Simulation summary

| Compound | Space group | Case | Theory | Remark | Result |
|---|---|---|---|---|---|
| H interstitial in amorphous In-Hf-O (In:Hf = 5:1) | - | 155-atom cell, configuration 3, Fermi energy at the conduction band edge, ½H2 reference | HISS | a learned potential made the glass; not checked against measurements | lowest defect formation energy over all sites, charge state +1 -0.69 eV; ΔEf(q = -1) at the lowest-energy site, with q = -1 limited to the hydride 0.24 eV |
| hydroxylated m-ZrO2(-111) slab carrying 4.5 bridging OH groups per square nanometre | - | reaction O-H* + HfCp(NMe2)3 → O-Hf(C5H5)(NMe2)2* + HNMe2 (first ligand exchange), 1.33 nm² surface cell | r²SCAN+rVV10 | - | energy of the slab's highest occupied state with respect to vacuum prior to reaction -6.53 eV; position of the initial slab's lowest empty electronic state relative to E_vac -2.10 eV; surface-normal dipole of the simulation cell at the TS minus that of the surface before reaction (positive outwards) 0.25 e Å; q_Hirshfeld(reacting O) at the TS -0.40 e |
| gaseous VF5 in the saturated vapor over solid VF5 | - | chain structure, space group Pnma, 8 formula units per primitive cell | r²SCAN-D4//rev-vdW-DF2 | the same calculation in rev-vdW-DF2 missed its lab check on differences between like compounds; melting and decomposition are ignored | mole fraction x at the 1 Torr vapor-pressure temperature 1 |
| polar Pca2₁ Hf0.5Zr0.5O2 with cation-site Y and anion-site Cl fractions of 6.25% and 3.12% respectively | - | unstressed, disorder represented by a single Hf15Zr15Y2O62Cl2 quasirandom cell | r²SCAN+rVV10 | - | mass density 7.971 g/cm³; ω_eff of the polar phonons 298 cm⁻¹ |
| Si2CN4 | Aea2 | Fe at an interstitial site | r²SCAN with HSE06 band edges | a lower state may be missing | ZPL for capture of a valence-band hole (initial charge state 0) 3.04 eV; lattice relaxation energy for hole capture by the 0 charge state 1.79 eV; average phonon energy ⟨ħω⟩ for hole trapping at a defect of charge 0 59 meV; classical hole capture barrier from the configuration coordinate diagram (initial charge 0) 0.21 eV; full width at half maximum of the emission band at 300 K for hole capture at charge 0 0.85 eV |
| Cu | Fm-3m | ordered alloy with Al on 1 of 16 Cu sites, neutral Cu15Al cell of symmetry Im-3m, in tension along [110], other stresses relaxed | RPBE | not checked against measurements; earlier instabilities weren't tested | ideal strength in tension (first peak of the true stress vs. strain curve) 4.27 GPa; nominal tensile strain at the stress maximum 7.5 %; relative change in ideal tensile strength (ITS) compared with the undoped material -3.6 % |
| As_Ga centre near the interface of Al2O3-capped In0.5Ga0.5As(110) | - | In0.5Ga0.5As side of interface 2, 5.0 Å in, lower In0.5Ga0.5As (110) face against Al2O3, 4 As first neighbours | DFT (r2SCAN) | one site in one model; one charge is only metastable; the same calculation in HSE06 missed its lab check | energy of the +2/+1 transition level relative to the valence-band edge of In0.5Ga0.5As -0.14 eV |
| luzonite-type Ga0.75Al0.25As | - | Mn dopant on a Ga site, chemically ordered alloy, growth conditions giving the lowest formation energy, Δμ(Mn) = -1.03 eV, Δμ(Ga) = -0.9 eV with respect to elemental Mn and Ga | r²SCAN with HSE06 band edges | not converged with the cell's size; not checked against measurements | E_form at the VBM (q = 0) 1.22 eV |
| hydrogen-passivated Si(100)-2×1 surface with one hydrogen atom on each dimer atom | - | etch step (*Si)2SiI2 → the surface without it + SiI2(g) (SiI2 leaving; once the site has reacted with 1 HI), 1.18 nm² supercell | HSE06-D3(BJ)//r²SCAN+rVV10 | its k-points omit Γ, so the gap may be too wide | calculated thin-slab energy gap before the reaction step, taking surface states into account 2.17 eV; energy of the highest occupied state of the initial slab, referenced to vacuum -5.59 eV; lowest unoccupied orbital energy of the initial slab on the absolute vacuum scale -3.43 eV; calculated band gap Eg of the thin slab after reaction (surface states included, any gas-phase product removed) 1.39 eV; highest occupied energy level of the slab relative to vacuum after the reaction step and removal of any gaseous product -5.59 eV; vacuum-aligned lowest unoccupied level of the product slab, free of gaseous products -4.20 eV |
| amorphous In-Ga-Zn-O (In:Ga:Zn = 3:1:1) | - | In atom (neighbours O at 2.16, 2.22, 2.29, 2.30 and 2.36 Å; H at 1.80 Å; nearest metal In at 3.29 Å; 1.8 Å from the defect) at interstitial H (charge -1; as H on metal; nearest metals In at 1.8 Å, In at 2.2 Å, In at 2.8 Å, Ga at 3.6 Å and In at 3.6 Å) | r²SCAN ΔSCF | not checked against measurements; a learned potential made the glass; the structure isn't a minimum in HSE06; usually not the lowest form at this charge; includes a lasting rearrangement of the glass; without the cell's charged background, about 0.2 eV higher per unit of positive charge | In 3d core-level binding energy shift relative to the In average in the defect-free film 0.04 eV |
| Si-site Cu at the symmetric tilt grain boundary with (103) boundary plane and [010] tilt axis in C11b MoSi2 | - | areal solute density 1/0.99 nm⁻² | DFT-PBEsol | not checked against measurements | energy change on moving the solute from a substitutional site in bulk MoSi2 to the most stable segregation site -1.07 eV |
| ordered Hf0.5Zr0.5O2 | Pc | complex formed by a N dopant on an O site and a Ta dopant on a Hf site, polar orthorhombic phase, Hf and Zr in alternate (001) planes, charge +1, spin 1/2, on the O site with 2 Hf and 1 Zr at a mean 2.11 Å, about C1 symmetry, nucleus: O with 2 Hf at 2.03 to 2.16 Å and 1 Zr at 2.15 Å, 2.68 Å from the atom with the most spin | hybrid DFT (HSE06) | this charge is never the stable one | isotropic ¹⁷O hyperfine constant A_iso -12.3 MHz; ¹⁷O anisotropic hfi parameter (A∥ − a)/2 -6.55 MHz; CQ(¹⁷O) 1.79 MHz; η_EFG 0.37; spin-up minus spin-down electron count in the atom's Voronoi cell 0.037 electrons; s-orbital spin population in the atom's PAW sphere 0.002 electrons |
| amorphous Al2O3 on amorphous SiO2 | - | O vacancy with added 2 H (charge +4; 1.4 Å into the amorphous Al2O3 from the interface; nearest its centre are O at 1.8 Å, H at 2.2 Å and O at 2.2 Å) in a stack | PBEsol on HSE06 geometries | atoms' shifts narrowly missed their lab check; one small model of the interface; includes a wider rearrangement of the stack; an unsure alignment; the passivant doesn't stay bonded at the defect | initial-state Si 2p XPS shift produced by the defect at a single atomic site 3.6 Å from its center 2.61 eV; initial-state Al 2p XPS shift produced by the defect at a single atomic site 3.8 Å from its center 0.71 eV; initial-state O 1s XPS shift produced by the defect at a single atomic site 3.8 Å from its center 2.38 eV; initial-state O 1s XPS shift produced by the defect at a single atomic site 3.9 Å from its center 1.69 eV; initial-state Al 2p XPS shift produced by the defect at a single atomic site 4.0 Å from its center 2.99 eV; initial-state O 1s XPS shift produced by the defect at a single atomic site 4.2 Å from its center 4.27 eV |
| Nb2N | P-31m | C trapped at a vacancy of Nb, C next to 5 Nb and 2 N | DFT (r2SCAN) | - | C LVM energy (lowest of 3 modes, fixed host) 54 meV; C vibrational energy ħω (middle of three modes, frozen host lattice) 79 meV; highest vibrational mode energy ħω of C (host atoms fixed) 88 meV |
| scission of surface-bound Hf(CH3O)(CH3) into surface-bound Hf(CH3) and CH3O on the Hf/N termination of HfN(100) | - | - | rev-vdW-DF2 | this method puts whole depositions too far uphill | reaction energy relative to isolated adsorbed species, without coadsorbate interactions 1.18 eV |
| β2 phase of the otherwise clean InAs(001)-(2×4) surface | - | reaction AsH2C(CH3)3(g) + Cl* → AsHC(CH3)3* + HCl(g) (exchange with a surface group; the molecule's H atom bonds to the surface group's Cl atom, and the rest of the molecule stays on the surface) at a surface In atom at the trench's edge, neighbouring As atom carrying H, lateral cell area 2.96 nm² | HSE06-D3(BJ)//r²SCAN+rVV10 | not checked against measurements; a lower path may exist; the saddle may be that of another motion | activation barrier from the adsorbed state 1.37 eV; ETS − E(separated reactants) 0.06 eV; reverse activation energy from the adsorbed products 0.01 eV; effective energy barrier including the desorption step (largest climb from any state to any later state) 1.99 eV |
| bare GaN(10-10) surface | - | ordered monolayer of the carboxylic acid C7HF5O2 (R-COOH → RCOO* + H*, R = pentafluorophenyl, H* on a surface anion), 3.04 × 10¹⁴ molecules/cm², 1 per cell | optB88-vdW on rev-vdW-DF2 geometries | this kind of calculation missed its lab check; such changes were mostly too negative | WF shift vs. uncoated substrate (flat-band vacuum-level step) -0.36 eV |
| amorphous In-Ga-Zn-O (In:Ga:Zn = 1:4:1) | - | Zn atom (neighbours O at 1.96, 1.99, 2.04 and 2.04 Å; nearest metal Ga at 2.66 Å; 2.51 Å from the defect) at interstitial H (charge +1; as a hydroxyl; nearest metals Ga at 2.3 Å, Ga at 2.4 Å, Zn at 2.5 Å, Zn at 2.6 Å and Ga at 3.1 Å) | LAK ΔSCF on r²SCAN geometries | not checked against measurements; a learned potential made the glass; without the cell's charged background, about 0.2 eV higher per unit of positive charge | Zn 2p core-level binding energy shift relative to the Zn average in the defect-free film 0.04 eV |
| amorphous In-Zn-O with In:Zn = 5:1 | - | O atom (neighbours Zn at 1.99 Å (which has 4 O), In at 2.09 Å (6 O), In at 2.18 Å (5 O), In at 2.41 Å (6 O); 2.6 Å from the defect) at interstitial H (charge -1; as H on metal; nearest metals In at 1.9 Å, In at 2.0 Å, In at 2.9 Å, In at 3.1 Å and In at 3.3 Å) | LAK ΔSCF on r²SCAN geometries | not checked against measurements; a learned potential made the glass; usually not the lowest form at this charge; includes a lasting rearrangement of the glass; without the cell's charged background, about 0.2 eV higher per unit of positive charge | O 1s core-level binding energy shift relative to the O average in the defect-free film -0.28 eV |
| Ge dangling bond backed by Ge_2O, with added NH2, in the interface region of GeO2 on a Ge(001) substrate | - | z = 0.8 Å into Ge, with z = 0 at interface 1 | hybrid DFT (HSE06) | one site in one model; the passivant also bonds to other atoms; its depth differs with its charge | total spin moment in charge state 0 0.00 μB |
| reaction 7 Al(CH3CH(CH2)CH3)3(g) + 2 Ni(CH2CHCH2)Cp(g) → Ni2Al3(s) + 2 Al(CH3CH(CH2)CH3)2(CH2CHCH2)(g) + 2 AlCp(g) + 17 CH3C(CH2)CH3(g) + 17/2 H2(g) | - | - | CCSD(T) with measured sublimation enthalpies and rev-vdW-DF2's formation energy of the solid | - | reaction enthalpy at 298 K 9.07 eV |
| monoclinic HfO2 | - | Os dopant on a Hf site, charge 0, spin 1, about C1 symmetry, nucleus: Os with 6 O at 1.94 to 2.17 Å, part of the defect and with the most spin | r²SCAN on HSE06 geometries | transition-metal guests' couplings missed their lab check; the orbital term is left out, and may be large; the isotropic part lacks core polarization; in a test radical the isotropic part was over 25% off the all-electron value | ¹⁸⁹Os hyperfine anisotropy (A∥ − A_iso)/2 -35.7 MHz |
| scission of surface-bound Ru(CH3)F4 into surface-bound RuF4 and CH3 on the Al/Ru termination of RuAl(110) | - | - | r²SCAN+rVV10//rev-vdW-DF2 | the same calculation in rev-vdW-DF2 missed its lab check; the barrier may be far too high, as the top wasn't joined to the reactant; no saddle, as the path falls straight to the products; the slab's lower magnetic state isn't used | E_max(proposed path) − E(adsorbed reactant) 0.39 eV |
| reaction Ru(CH2CHCH2)2(cod)* → Ru(CH2CHCH2)(cod)* + CH2CHCH2* on Ru(0001) precovered with 7.5 O per nm² | - | 1.59 nm² cell, cod: 1,5-cyclooctadiene | rev-vdW-DF2 | this method missed its lab check on clean surfaces' barriers; the saddle is mainly another motion than the bond's breaking; the clean surface's value is doubtful | change in transition-state energy from the clean surface, with both energies relative to the gas 0.82 eV |